Computed values

SiCl$_2$ on Mo(110); optB88-vdW//rev-vdW-DF2 (remark: the same calculation in rev-vdW-DF2 missed its lab check on binding energies); adsorption Gibbs free energy ΔG$_{ads}$(T, p) at T = 200 °C and p = 10 Pa, harmonic approximation: -1.68 eV; adsorption Gibbs free energy ΔG$_{ads}$(T, p) at T = 300 °C and p = 10 Pa, harmonic approximation: -1.43 eV; adsorption Gibbs free energy ΔG$_{ads}$(T, p) at T = 400 °C and p = 10 Pa, harmonic approximation: -1.18 eV
SiH$_3$N(C(CH$_3$)(NCH$_3$))(CH$_3$) on Ru(10$\bar{1}$5); optB88-vdW//rev-vdW-DF2 (remark: the same calculation in rev-vdW-DF2 missed its lab check on binding energies); adsorption Gibbs free energy ΔG$_{ads}$(T, p) at T = 200 °C and p = 10 Pa, harmonic approximation: -2.78 eV; adsorption Gibbs free energy ΔG$_{ads}$(T, p) at T = 300 °C and p = 10 Pa, harmonic approximation: -2.43 eV; adsorption Gibbs free energy ΔG$_{ads}$(T, p) at T = 400 °C and p = 10 Pa, harmonic approximation: -2.09 eV